Simulation summary

V_O + H near the interface of m-HfO2(001) on amorphous SiO2, 1.5 Å from interface 1 in m-HfO2; HISS (remark: one site in one model; the defect moves or rebonds away from this site; includes a wider rearrangement of the stack; the same calculation in HSE06 missed its lab check); E(+1/-1) − Ev, m-HfO2 5.36 eV